## silicon substituting for cobalt at the coincidence interface of B20-structure CoSi(001) with Ta-terminated TaN(0001) of WC type, one antisite in an interface area of 1.54 nm², surface-cell ratio 8:21, relative rotation 0°, mismatch accommodated in TaN (-0.5%, -1.5%)
r²SCAN results
remark: not checked against measurements; an idealized interface, with no sites tried inside the TaN; r2SCAN probably overstates its magnetism; the host has moments that may be an artifact; the interface was relaxed in a higher electronic state; the conductor would break within itself first
free-surface segregation energy of an antisite atom in CoSi, segregated to the CoSi fracture surface (negative if bound): -2.19 eV